| Compound | Symmetry | System | Theory | Result | measured |
|---|---|---|---|---|---|
| HfMnIr₂ | Fm3̄m | (110)-oriented surface, 6.7 Å thick layer | hybrid DFT (HSE06) | net spin moment 1.2 μB per atom | - |
| kesterite Cu2ZnGeS4 | I-4 | - | DD-r2SCANH | calculated largest gap near EF 1.997 eV; calculated energy separation between the highest filled and lowest empty states 1.997 eV | band gap 1.85 eV (kesterite, direct) |